Relaxed structures from a DFT study of Ga on Si's site at the C core of the basal 90° Shockley partial in SiC (P63mc)

They can include metastable forms and reference structures, such as a clean host or a free molecule. Learned potentials proposed many of the starting structures, and made any amorphous part.

The defect in the dipole's cell (C448GaSi447, charge -1), relaxed in r2SCAN:
896
Lattice="19.5304 -20.1947 -1.4829 17.7455 20.1947 1.5496 0 0 12.3107" pbc="T T T"
C 7.012 -2.983 -0.087
Si 5.337 -2.246 -0.107
C 19.095 -17.97 -0.035
Si 20.895 -17.347 -0.036
C 20.983 -15.451 -0.012
C 15.689 -15.425 -0.017
Si 17.465 -14.803 -0.011
Si 22.782 -14.831 -0.01
C 17.5 -12.908 0.011
C 22.814 -12.92 0.021
Si 15.738 -12.277 0.012
Si 21.044 -12.288 0.019
Si 26.389 -12.309 0.046
C 10.43 -10.417 0.022
C 15.737 -10.397 0.032
C 21.053 -10.39 0.039
Si 13.964 -9.78 0.032
Si 19.274 -9.761 0.04
Si 24.621 -9.746 0.048
C 8.649 -7.953 0.004
Si 10.421 -7.357 0.036
C 31.813 -5.316 0.025
Si 6.935 -4.852 -0.035
Si 28.18 -4.574 0.035
C 33.735 -2.811 -0.01
C 28.169 -2.6 0
Si 31.968 -2.15 -0.026
C 26.402 -10.389 0.053
C 13.942 -7.901 0.05
C 19.251 -7.863 0.06
C 24.617 -7.827 0.064
C 29.974 -7.821 0.052
Si 15.697 -7.259 0.06
Si 21.023 -7.231 0.066
Si 26.4 -7.176 0.066
C 10.414 -5.51 0.06
C 15.646 -5.376 0.085
C 20.969 -5.338 0.088
C 26.384 -5.254 0.08
Si 12.14 -4.819 0.084
Si 17.393 -4.728 0.09
Si 22.738 -4.693 0.095
C 12.087 -2.936 0.132
C 17.279 -2.835 0.115
C 22.622 -2.799 0.125
Si 15.482 -2.219 0.125
Si 20.794 -2.187 0.119
Si 26.226 -2.075 0.132
C 20.578 -0.304 0.139
Si 18.771 0.323 0.129
Si 10.322 -2.408 0.156
C 15.258 -0.334 0.152
Si 13.428 0.278 0.198
Si 24.048 0.369 0.195
C 25.842 -0.22 0.3
C 9.899 -0.579 0.455
C 8.311 -0.579 1.105
C 29.621 -0.194 1.3
C 4.438 -2.876 1.444
Si 7.893 -2.398 1.441
Si 2.715 -2.212 1.447
C 2.931 -0.319 1.408
Si 4.765 0.297 1.358
Si 31.411 0.386 1.422
C 4.94 2.184 1.423
Si 6.798 2.759 1.432
Si 18.242 -17.333 1.505
C 23.659 -15.471 1.528
C 18.327 -15.441 1.525
Si 14.834 -14.777 1.525
Si 20.113 -14.813 1.529
C 14.857 -12.895 1.547
Si 13.093 -12.273 1.549
Si 7.768 -7.351 1.536
C 7.781 -5.497 1.519
C 30.998 -2.758 1.527
Si 34.67 -2.185 1.522
Si 29.209 -2.05 1.499
C 34.877 -0.292 1.486
Si 36.682 0.333 1.497
C 31.585 2.274 1.495
Si 33.36 2.881 1.509
Si 28.166 3.02 1.523
C 6.823 4.678 1.492
C 28.179 4.868 1.539
Si 29.949 5.45 1.537
Si 10.43 10.441 1.544
Si 15.776 10.407 1.55
C 15.8 12.309 1.529
C 21.1 12.282 1.532
Si 17.585 12.931 1.526
Si 22.872 12.888 1.533
Si 12.243 12.975 1.527
C 17.644 14.823 1.503
C 22.909 14.762 1.509
Si 14.1 15.485 1.501
Si 19.436 15.452 1.499
C 19.552 17.345 1.468
Si 17.811 17.995 1.467
C 20.151 -12.912 1.553
C 25.49 -12.944 1.577
Si 18.385 -12.284 1.554
Si 23.715 -12.297 1.565
C 13.089 -10.407 1.566
C 18.389 -10.394 1.574
C 23.726 -10.388 1.582
Si 11.314 -9.807 1.564
Si 16.615 -9.765 1.575
Si 21.944 -9.756 1.582
Si 27.293 -9.745 1.594
C 11.303 -7.947 1.575
C 16.589 -7.876 1.595
C 21.929 -7.85 1.601
C 27.298 -7.815 1.601
Si 13.055 -7.298 1.591
Si 18.353 -7.243 1.602
Si 23.708 -7.209 1.606
Si 29.081 -7.169 1.589
C 13.021 -5.426 1.618
C 18.296 -5.355 1.625
C 23.666 -5.309 1.627
C 29.093 -5.233 1.576
Si 9.544 -4.921 1.601
Si 14.753 -4.752 1.628
Si 20.055 -4.714 1.631
Si 30.925 -4.659 1.561
Si 25.446 -4.645 1.63
C 15.942 2.201 1.65
C 21.251 2.229 1.646
C 26.43 2.389 1.638
Si 17.702 2.837 1.64
Si 22.988 2.876 1.645
C 12.241 4.672 1.604
C 17.617 4.726 1.611
C 22.922 4.76 1.61
Si 8.627 5.285 1.556
Si 14.02 5.33 1.603
Si 19.38 5.365 1.607
Si 24.664 5.431 1.595
C 8.638 7.224 1.554
C 13.994 7.24 1.579
C 19.341 7.257 1.583
C 24.644 7.3 1.576
C 29.955 7.319 1.557
Si 12.204 7.863 1.569
Si 17.559 7.879 1.578
Si 22.87 7.894 1.578
Si 28.181 7.921 1.561
C 12.208 9.779 1.55
C 17.551 9.77 1.556
C 22.857 9.765 1.561
Si 21.089 10.397 1.555
Si 26.398 10.38 1.564
C 9.562 -3.095 1.666
C 14.654 -2.861 1.661
C 19.936 -2.821 1.655
C 25.352 -2.744 1.668
Si 12.869 -2.26 1.681
Si 18.127 -2.201 1.655
Si 23.488 -2.156 1.668
C 17.923 -0.316 1.67
C 23.22 -0.278 1.72
Si 16.108 0.309 1.682
Si 21.42 0.338 1.682
C 10.528 2.085 1.656
Si 12.308 2.767 1.651
C 12.582 -0.38 1.764
Si 10.706 0.187 1.891
Si 26.624 0.544 1.882
Si 7.497 0.207 2.744
Si 28.833 0.548 2.803
C 5.621 -0.361 2.872
C 19.101 -17.97 3.039
Si 20.904 -17.346 3.039
Si 6.935 -4.854 3.044
C 7.012 -2.985 2.993
Si 5.335 -2.252 2.971
C 32.236 -0.263 2.975
Si 2.076 0.322 2.954
Si 34.035 0.349 3.019
C 7.688 2.105 2.978
C 2.24 2.213 2.978
C 34.201 2.239 3.046
C 29.007 2.394 3.04
Si 4.062 2.825 2.968
Si 30.767 2.943 3.042
Si 5.936 5.329 3.029
C 14.976 14.841 3.043
C 20.29 14.806 3.043
Si 22.072 15.424 3.038
Si 16.779 15.465 3.038
C 16.894 17.362 3.012
C 20.984 -15.451 3.064
C 15.688 -15.425 3.06
Si 17.464 -14.802 3.066
Si 22.781 -14.83 3.071
C 17.499 -12.908 3.088
C 22.815 -12.921 3.098
Si 15.738 -12.277 3.09
Si 21.044 -12.288 3.096
Si 26.39 -12.317 3.123
C 10.43 -10.417 3.1
C 15.737 -10.397 3.109
C 21.053 -10.39 3.116
C 26.401 -10.394 3.129
Si 13.964 -9.78 3.109
Si 19.274 -9.761 3.117
Si 24.621 -9.748 3.126
C 8.649 -7.954 3.082
C 13.942 -7.901 3.128
C 19.251 -7.864 3.137
C 24.617 -7.829 3.142
C 29.974 -7.823 3.128
Si 10.421 -7.358 3.114
Si 15.697 -7.259 3.137
Si 21.024 -7.231 3.143
Si 26.401 -7.176 3.143
C 10.414 -5.512 3.139
C 31.813 -5.316 3.103
Si 28.18 -4.574 3.113
C 33.735 -2.811 3.067
C 28.169 -2.6 3.078
Si 31.968 -2.15 3.052
Si 9.547 2.689 3.139
C 9.531 4.627 3.118
C 14.939 4.71 3.149
C 25.546 4.831 3.135
C 30.812 4.816 3.07
Si 11.32 5.294 3.132
Si 16.71 5.353 3.145
Si 22.031 5.381 3.145
Si 27.301 5.466 3.089
C 11.312 7.221 3.11
C 16.673 7.252 3.12
C 21.997 7.267 3.121
C 27.296 7.325 3.098
Si 9.53 7.864 3.093
Si 14.885 7.872 3.114
Si 20.22 7.883 3.118
Si 25.521 7.912 3.111
C 9.539 9.791 3.083
C 14.883 9.772 3.092
C 20.208 9.766 3.097
C 25.512 9.772 3.104
Si 13.105 10.416 3.086
Si 18.439 10.403 3.091
Si 23.738 10.386 3.097
C 13.127 12.329 3.069
C 18.458 12.299 3.068
C 23.74 12.257 3.078
Si 14.92 12.944 3.064
Si 20.235 12.919 3.067
C 15.646 -5.376 3.162
C 20.969 -5.339 3.165
C 26.384 -5.254 3.158
Si 12.14 -4.819 3.162
Si 17.393 -4.728 3.168
Si 22.738 -4.693 3.172
C 12.087 -2.936 3.21
C 17.28 -2.835 3.193
C 22.622 -2.799 3.203
Si 10.322 -2.409 3.232
Si 15.483 -2.219 3.202
Si 20.794 -2.187 3.197
Si 26.226 -2.075 3.209
C 15.259 -0.335 3.23
C 20.578 -0.304 3.216
Si 18.771 0.323 3.207
C 13.255 2.17 3.201
C 18.608 2.215 3.183
C 23.867 2.26 3.19
Si 15.023 2.817 3.185
Si 20.358 2.851 3.18
Si 25.57 2.97 3.174
C 20.277 4.737 3.151
Si 13.43 0.278 3.275
Si 24.048 0.369 3.273
C 25.842 -0.22 3.378
C 9.901 -0.577 3.529
C 8.312 -0.563 4.175
C 29.62 -0.194 4.378
Si 4.764 0.294 4.439
C 4.437 -2.877 4.522
Si 7.891 -2.392 4.518
Si 2.715 -2.212 4.525
C 2.932 -0.319 4.486
Si 31.411 0.386 4.499
C 4.938 2.184 4.504
Si 6.783 2.764 4.513
C 19.555 17.348 4.544
Si 17.812 17.996 4.544
C 18.006 19.891 4.518
Si 18.242 -17.333 4.579
C 23.658 -15.471 4.607
C 18.328 -15.441 4.601
Si 14.834 -14.777 4.603
Si 20.113 -14.813 4.607
C 14.857 -12.895 4.625
C 20.151 -12.912 4.63
Si 13.093 -12.273 4.627
Si 18.385 -12.284 4.631
Si 23.715 -12.297 4.644
C 13.089 -10.407 4.644
Si 11.314 -9.808 4.642
Si 7.768 -7.351 4.614
C 7.781 -5.498 4.597
Si 30.925 -4.659 4.639
C 30.998 -2.758 4.605
Si 34.67 -2.185 4.6
Si 29.209 -2.05 4.576
C 34.879 -0.292 4.563
Si 36.685 0.333 4.574
C 31.584 2.275 4.573
Si 33.358 2.881 4.586
Si 28.166 3.02 4.601
C 6.822 4.676 4.571
C 28.179 4.868 4.617
Si 8.628 5.283 4.638
Si 29.949 5.45 4.614
C 8.638 7.22 4.632
C 29.955 7.319 4.635
Si 12.203 7.863 4.647
Si 28.181 7.92 4.639
C 12.208 9.779 4.627
C 17.552 9.77 4.634
C 22.857 9.765 4.639
Si 10.43 10.438 4.621
Si 15.777 10.407 4.628
Si 21.089 10.397 4.633
Si 26.398 10.379 4.642
C 15.801 12.309 4.606
C 21.1 12.282 4.61
Si 17.585 12.932 4.603
Si 22.872 12.887 4.611
Si 12.243 12.975 4.605
C 17.645 14.824 4.581
C 22.909 14.761 4.587
Si 14.1 15.485 4.578
Si 19.436 15.453 4.576
C 25.49 -12.944 4.653
C 18.389 -10.394 4.651
C 23.727 -10.388 4.66
Si 16.615 -9.765 4.652
Si 21.944 -9.756 4.66
Si 27.293 -9.745 4.671
C 11.304 -7.947 4.654
C 16.589 -7.876 4.673
C 21.929 -7.85 4.679
C 27.298 -7.815 4.678
Si 13.055 -7.299 4.669
Si 18.353 -7.243 4.679
Si 23.708 -7.209 4.684
Si 29.081 -7.169 4.666
C 13.021 -5.426 4.696
C 18.296 -5.355 4.702
C 23.666 -5.309 4.704
C 29.093 -5.233 4.653
Si 9.543 -4.919 4.678
Si 14.753 -4.752 4.706
Si 20.055 -4.714 4.708
Si 25.446 -4.644 4.708
C 9.56 -3.09 4.743
C 14.655 -2.86 4.739
C 19.936 -2.821 4.733
C 25.352 -2.744 4.745
Si 18.127 -2.201 4.733
Si 23.487 -2.156 4.746
C 17.924 -0.317 4.747
C 10.517 2.083 4.726
C 15.945 2.201 4.728
C 21.251 2.229 4.724
C 26.43 2.389 4.715
Si 12.307 2.767 4.725
Si 17.704 2.837 4.718
Si 22.988 2.876 4.723
C 12.24 4.671 4.682
C 17.617 4.726 4.689
C 22.922 4.76 4.688
Si 14.021 5.33 4.681
Si 19.38 5.365 4.685
Si 24.664 5.431 4.673
C 13.993 7.239 4.656
C 19.341 7.257 4.66
C 24.644 7.3 4.654
Si 17.559 7.879 4.656
Si 22.87 7.894 4.656
Si 12.87 -2.26 4.758
C 12.582 -0.379 4.841
C 23.22 -0.279 4.798
Si 16.109 0.309 4.76
Si 21.419 0.338 4.76
Si 10.706 0.184 4.969
Si 26.623 0.544 4.96
Si 7.498 0.207 5.822
Si 28.833 0.548 5.881
Si 5.335 -2.252 6.049
C 5.622 -0.362 5.95
Si 2.076 0.322 6.034
C 7.687 2.103 6.029
C 19.094 -17.97 6.113
Si 20.894 -17.347 6.114
C 20.983 -15.451 6.14
C 15.689 -15.425 6.138
Si 17.464 -14.803 6.144
Si 6.935 -4.854 6.12
C 7.01 -2.986 6.067
C 33.735 -2.811 6.145
Si 31.968 -2.15 6.13
C 32.236 -0.263 6.052
Si 34.035 0.349 6.096
C 2.239 2.213 6.056
C 34.201 2.239 6.121
C 29.007 2.394 6.118
Si 4.061 2.824 6.055
Si 30.766 2.943 6.12
C 30.812 4.816 6.148
Si 5.935 5.328 6.115
C 13.128 12.329 6.146
C 18.458 12.299 6.146
Si 14.92 12.944 6.142
Si 20.235 12.919 6.144
C 14.976 14.841 6.121
C 20.29 14.806 6.12
Si 22.071 15.423 6.117
Si 16.779 15.466 6.116
C 16.895 17.363 6.089
Si 22.782 -14.83 6.153
C 17.5 -12.908 6.166
C 22.814 -12.92 6.175
Si 15.738 -12.277 6.168
Si 21.044 -12.288 6.174
Si 26.388 -12.31 6.199
C 10.43 -10.417 6.178
C 15.737 -10.397 6.187
C 21.052 -10.39 6.194
C 26.401 -10.389 6.204
Si 13.964 -9.78 6.187
Si 19.274 -9.761 6.195
Si 24.621 -9.746 6.204
C 8.649 -7.954 6.16
C 13.943 -7.901 6.206
C 19.251 -7.863 6.215
C 24.617 -7.827 6.219
C 29.974 -7.821 6.205
Si 10.421 -7.358 6.192
Si 15.697 -7.259 6.215
Si 21.023 -7.231 6.221
Si 26.4 -7.176 6.221
C 10.414 -5.511 6.216
C 15.646 -5.376 6.24
C 20.969 -5.338 6.243
C 26.384 -5.254 6.235
C 31.813 -5.316 6.181
Si 12.14 -4.82 6.239
Si 17.393 -4.728 6.246
Si 28.18 -4.574 6.19
C 28.169 -2.6 6.155
Si 9.546 2.688 6.217
C 9.53 4.626 6.196
C 14.939 4.71 6.226
C 20.277 4.737 6.228
C 25.546 4.831 6.213
Si 11.32 5.294 6.211
Si 16.71 5.353 6.222
Si 22.031 5.381 6.223
Si 27.301 5.466 6.167
C 11.312 7.22 6.188
C 16.673 7.252 6.198
C 21.997 7.267 6.199
C 27.296 7.325 6.176
Si 9.53 7.864 6.173
Si 14.885 7.872 6.192
Si 20.22 7.883 6.196
Si 25.521 7.912 6.189
C 9.539 9.791 6.16
C 14.883 9.772 6.17
C 20.208 9.766 6.175
C 25.512 9.772 6.182
Si 13.105 10.416 6.164
Si 18.439 10.403 6.169
Si 23.738 10.385 6.175
C 23.74 12.257 6.155
Si 22.738 -4.693 6.25
C 12.088 -2.937 6.287
C 17.28 -2.836 6.27
C 22.622 -2.799 6.28
Si 10.324 -2.409 6.31
Si 15.483 -2.219 6.28
Si 20.794 -2.187 6.275
Si 26.226 -2.075 6.287
C 15.26 -0.335 6.307
C 20.578 -0.304 6.294
Si 18.771 0.323 6.285
C 13.256 2.17 6.274
C 18.608 2.215 6.261
C 23.867 2.26 6.268
Si 15.023 2.817 6.26
Si 20.358 2.851 6.258
Si 25.57 2.97 6.252
Si 13.43 0.278 6.353
Si 24.048 0.369 6.351
C 25.842 -0.22 6.456
C 9.904 -0.58 6.603
C 8.317 -0.576 7.242
C 29.621 -0.194 7.455
Si 4.764 0.296 7.522
C 4.438 -2.877 7.601
Si 7.892 -2.393 7.59
Si 2.715 -2.212 7.604
C 2.93 -0.319 7.564
C 34.877 -0.292 7.64
Si 31.411 0.386 7.577
C 4.939 2.184 7.584
Si 6.796 2.757 7.593
C 19.555 17.348 7.622
Si 17.812 17.996 7.622
C 18.006 19.891 7.595
Si 18.243 -17.334 7.658
C 23.659 -15.47 7.685
C 18.328 -15.442 7.679
Si 14.834 -14.778 7.681
Si 20.114 -14.814 7.685
C 14.858 -12.895 7.703
C 20.152 -12.913 7.708
C 25.484 -12.926 7.722
Si 13.093 -12.273 7.705
Si 18.386 -12.284 7.709
Si 23.714 -12.291 7.719
C 13.089 -10.407 7.722
C 18.389 -10.394 7.729
C 23.724 -10.383 7.738
Si 11.314 -9.807 7.72
Si 16.615 -9.766 7.73
Si 21.943 -9.753 7.738
Si 27.292 -9.745 7.749
C 11.303 -7.947 7.731
Si 7.768 -7.35 7.692
Si 13.055 -7.298 7.747
Si 29.08 -7.169 7.744
C 7.781 -5.497 7.675
C 29.093 -5.233 7.731
Si 30.925 -4.659 7.717
C 30.998 -2.758 7.682
Si 34.67 -2.185 7.677
Si 29.209 -2.05 7.654
Si 36.682 0.333 7.651
C 31.585 2.274 7.65
Si 33.359 2.881 7.663
Si 28.166 3.02 7.679
C 6.822 4.676 7.652
C 28.179 4.868 7.695
Si 8.625 5.284 7.72
Si 29.949 5.45 7.692
C 8.637 7.223 7.711
C 13.994 7.24 7.733
C 19.341 7.257 7.738
C 24.644 7.3 7.732
C 29.955 7.319 7.713
Si 12.204 7.862 7.725
Si 17.559 7.879 7.733
Si 22.87 7.894 7.734
Si 28.181 7.921 7.717
C 12.208 9.779 7.705
C 17.551 9.77 7.711
C 22.857 9.765 7.717
Si 10.43 10.44 7.697
Si 15.776 10.407 7.705
Si 21.089 10.396 7.71
Si 26.398 10.379 7.72
C 15.801 12.309 7.684
C 21.1 12.282 7.688
Si 17.585 12.932 7.681
Si 22.872 12.887 7.689
Si 12.243 12.975 7.682
C 17.645 14.824 7.659
C 22.908 14.761 7.665
Si 14.1 15.485 7.656
Si 19.436 15.453 7.654
C 16.589 -7.876 7.751
C 21.928 -7.848 7.756
C 27.297 -7.814 7.756
Si 18.353 -7.243 7.757
Si 23.708 -7.209 7.762
C 13.021 -5.426 7.774
C 18.296 -5.355 7.78
C 23.666 -5.309 7.782
Si 9.544 -4.918 7.756
Si 14.753 -4.752 7.784
Si 20.055 -4.714 7.786
Si 25.446 -4.645 7.785
C 9.561 -3.091 7.819
C 14.655 -2.861 7.816
C 19.936 -2.821 7.811
C 25.352 -2.744 7.823
Si 12.87 -2.26 7.836
Si 18.127 -2.201 7.811
Si 23.488 -2.156 7.824
C 17.923 -0.317 7.825
Si 16.108 0.309 7.838
Si 21.419 0.338 7.837
C 10.533 2.085 7.795
C 15.942 2.201 7.806
C 21.251 2.229 7.802
C 26.43 2.389 7.793
Si 12.31 2.767 7.799
Si 17.702 2.837 7.796
Si 22.988 2.876 7.801
C 12.241 4.672 7.759
C 17.617 4.726 7.767
C 22.922 4.76 7.765
Si 14.02 5.331 7.759
Si 19.38 5.365 7.762
Si 24.664 5.431 7.751
C 12.583 -0.38 7.918
C 23.22 -0.279 7.876
Si 10.708 0.188 8.043
Si 26.624 0.544 8.037
Si 7.509 0.213 8.89
C 5.623 -0.36 9.029
Si 28.833 0.548 8.959
C 7.749 2.065 9.031
C 7.014 -2.979 9.146
Si 5.336 -2.246 9.127
C 32.236 -0.263 9.13
Si 2.07 0.321 9.112
C 2.218 2.212 9.124
Si 4.042 2.818 9.136
C 19.096 -17.971 9.195
Si 20.899 -17.349 9.194
C 20.984 -15.452 9.219
C 15.689 -15.425 9.216
Si 17.465 -14.803 9.222
Si 22.783 -14.83 9.227
C 17.5 -12.909 9.244
Si 15.738 -12.277 9.245
C 8.649 -7.953 9.237
Si 6.936 -4.85 9.199
C 33.735 -2.812 9.222
C 28.169 -2.6 9.233
Si 31.968 -2.15 9.207
Si 34.035 0.349 9.174
C 34.202 2.239 9.2
C 29.008 2.394 9.196
Si 30.767 2.943 9.197
C 30.812 4.816 9.225
Si 5.939 5.344 9.199
Si 27.301 5.466 9.245
C 9.54 9.796 9.236
C 14.883 9.772 9.248
Si 13.105 10.416 9.241
Si 18.438 10.403 9.247
C 13.127 12.329 9.224
C 18.458 12.299 9.224
C 23.74 12.258 9.233
Si 14.92 12.944 9.219
Si 20.235 12.919 9.222
C 14.976 14.841 9.198
C 20.29 14.806 9.198
Si 22.072 15.424 9.195
Si 16.779 15.465 9.193
C 16.894 17.362 9.166
C 22.817 -12.918 9.254
Si 21.046 -12.288 9.252
Si 26.39 -12.317 9.277
C 10.43 -10.417 9.256
C 15.737 -10.397 9.265
C 21.052 -10.389 9.272
C 26.4 -10.391 9.284
Si 13.964 -9.78 9.265
Si 19.274 -9.761 9.272
Si 24.621 -9.746 9.281
C 13.943 -7.901 9.284
C 19.251 -7.863 9.293
C 24.616 -7.827 9.297
C 29.974 -7.821 9.284
Si 10.421 -7.357 9.27
Si 15.698 -7.259 9.293
Si 21.023 -7.23 9.299
Si 26.4 -7.176 9.298
C 10.414 -5.51 9.294
C 15.646 -5.376 9.318
C 20.969 -5.338 9.321
C 26.384 -5.253 9.313
C 31.813 -5.316 9.258
Si 12.14 -4.818 9.317
Si 17.393 -4.728 9.323
Si 22.738 -4.692 9.328
Si 28.18 -4.574 9.268
C 17.28 -2.835 9.348
C 18.608 2.215 9.339
C 23.868 2.26 9.346
Si 9.536 2.68 9.279
Si 15.02 2.817 9.339
Si 20.358 2.851 9.335
Si 25.57 2.97 9.33
C 9.527 4.626 9.274
C 14.938 4.71 9.304
C 20.277 4.737 9.306
C 25.546 4.831 9.29
Si 11.315 5.292 9.288
Si 16.71 5.352 9.3
Si 22.031 5.381 9.3
C 11.313 7.221 9.264
C 16.673 7.252 9.275
C 21.997 7.267 9.276
C 27.296 7.325 9.254
Si 9.533 7.87 9.25
Si 14.885 7.872 9.269
Si 20.22 7.883 9.273
Si 25.521 7.912 9.267
C 20.208 9.766 9.253
C 25.512 9.772 9.26
Si 23.738 10.386 9.253
C 12.086 -2.935 9.364
C 22.622 -2.798 9.358
Si 10.322 -2.405 9.387
Si 15.483 -2.219 9.358
Si 20.794 -2.187 9.352
Si 26.226 -2.075 9.365
C 15.259 -0.334 9.385
C 20.578 -0.304 9.372
Si 13.428 0.279 9.431
Si 18.771 0.323 9.362
Si 24.048 0.369 9.429
C 13.25 2.17 9.355
C 25.842 -0.22 9.533
C 9.902 -0.575 9.681
C 8.314 -0.556 10.331
C 29.621 -0.194 10.533
C 2.918 -0.332 10.642
Si 4.745 0.298 10.596
Si 18.243 -17.334 10.737
C 4.437 -2.876 10.678
Si 7.892 -2.383 10.673
Si 2.71 -2.216 10.681
Si 29.209 -2.05 10.732
C 34.877 -0.292 10.718
Si 36.683 0.332 10.73
Si 31.411 0.386 10.655
C 4.829 2.15 10.658
C 31.585 2.274 10.728
Ga 6.774 2.77 10.662
Si 33.36 2.881 10.741
C 6.826 4.791 10.732
C 17.644 14.823 10.736
C 22.91 14.763 10.742
Si 14.1 15.485 10.734
Si 19.435 15.451 10.731
C 19.552 17.345 10.698
Si 17.811 17.995 10.699
C 18.001 19.889 10.672
C 23.659 -15.471 10.761
C 18.328 -15.442 10.757
Si 14.834 -14.778 10.758
Si 20.114 -14.814 10.762
C 14.858 -12.895 10.78
C 20.152 -12.913 10.786
C 25.485 -12.925 10.819
Si 13.093 -12.273 10.782
Si 18.386 -12.284 10.787
Si 23.714 -12.29 10.8
C 13.089 -10.407 10.799
C 18.389 -10.394 10.807
C 23.724 -10.382 10.816
Si 11.314 -9.807 10.797
Si 16.615 -9.766 10.808
Si 21.943 -9.753 10.815
Si 27.292 -9.745 10.826
C 11.303 -7.947 10.808
C 16.589 -7.876 10.828
C 21.928 -7.848 10.834
C 27.297 -7.814 10.834
Si 7.768 -7.35 10.769
Si 13.055 -7.298 10.824
Si 18.353 -7.243 10.835
Si 23.708 -7.209 10.839
Si 29.08 -7.169 10.822
C 7.781 -5.496 10.752
C 29.093 -5.233 10.809
Si 9.543 -4.916 10.833
Si 30.925 -4.659 10.794
C 30.998 -2.758 10.76
Si 34.67 -2.185 10.755
Si 28.166 3.02 10.756
C 12.238 4.672 10.837
C 17.617 4.726 10.844
C 22.922 4.76 10.843
C 28.179 4.868 10.772
Si 8.619 5.301 10.794
Si 14.018 5.329 10.836
Si 19.38 5.365 10.84
Si 24.664 5.431 10.828
Si 29.949 5.45 10.77
C 8.649 7.24 10.788
C 13.994 7.239 10.811
C 19.341 7.257 10.816
C 24.644 7.3 10.81
C 29.955 7.319 10.79
Si 12.203 7.863 10.802
Si 17.559 7.879 10.811
Si 22.87 7.894 10.811
Si 28.181 7.921 10.794
C 12.207 9.779 10.783
C 17.551 9.77 10.789
C 22.857 9.765 10.794
Si 10.43 10.44 10.776
Si 15.776 10.407 10.783
Si 21.089 10.397 10.788
Si 26.398 10.38 10.798
C 15.8 12.309 10.762
C 21.101 12.282 10.765
Si 17.585 12.931 10.759
Si 22.872 12.888 10.767
Si 12.242 12.975 10.76
C 13.021 -5.426 10.851
C 18.296 -5.355 10.858
C 23.666 -5.308 10.86
Si 14.753 -4.752 10.861
Si 20.055 -4.714 10.864
Si 25.446 -4.645 10.863
C 9.559 -3.087 10.898
C 14.654 -2.86 10.894
C 19.936 -2.821 10.888
C 25.352 -2.744 10.901
Si 12.868 -2.259 10.914
Si 18.127 -2.201 10.889
Si 23.488 -2.156 10.902
C 17.923 -0.316 10.903
Si 16.107 0.309 10.915
Si 21.419 0.338 10.915
C 10.511 2.083 10.88
C 15.941 2.201 10.883
C 21.251 2.229 10.879
C 26.43 2.389 10.871
Si 12.298 2.766 10.879
Si 17.702 2.837 10.873
Si 22.988 2.876 10.878
C 12.58 -0.379 10.997
C 23.22 -0.278 10.954
Si 10.701 0.188 11.124
Si 26.624 0.544 11.115
Si 7.507 0.226 11.993
Si 28.833 0.548 12.037
C 5.623 -0.357 12.105
C 32.236 -0.263 12.208
Si 2.071 0.321 12.188
C 2.22 2.212 12.221
Si 4.045 2.817 12.197
C 16.894 17.362 12.245
Si 34.036 0.349 12.252
C 7.748 2.069 12.285
C 34.202 2.239 12.278
C 29.008 2.394 12.273
Si 30.767 2.943 12.275
C 30.812 4.816 12.303
Si 5.937 5.348 12.26
Si 27.301 5.466 12.322
C 11.314 7.222 12.344
C 27.296 7.326 12.331
Si 9.533 7.871 12.326
Si 14.884 7.872 12.347
Si 25.521 7.912 12.344
C 9.54 9.796 12.317
C 14.883 9.772 12.325
C 20.208 9.767 12.33
C 25.512 9.772 12.338
Si 13.105 10.416 12.319
Si 18.438 10.403 12.324
Si 23.738 10.386 12.33
C 13.127 12.329 12.302
C 18.458 12.299 12.301
C 23.74 12.258 12.311
Si 14.92 12.944 12.297
Si 20.235 12.919 12.3
C 14.976 14.841 12.276
C 20.29 14.806 12.275
Si 22.072 15.425 12.272
Si 16.779 15.465 12.271
C 13.249 2.17 12.432
C 18.608 2.215 12.416
C 23.868 2.26 12.423
Si 9.541 2.682 12.382
Si 15.019 2.817 12.416
Si 20.358 2.851 12.413
Si 25.57 2.97 12.407
C 9.531 4.629 12.351
C 14.938 4.71 12.381
C 20.277 4.737 12.384
C 25.546 4.831 12.368
Si 11.316 5.294 12.365
Si 16.709 5.352 12.378
Si 22.031 5.381 12.378
C 16.673 7.251 12.353
C 21.997 7.267 12.354
Si 20.22 7.883 12.351
C 18.002 19.889 13.752
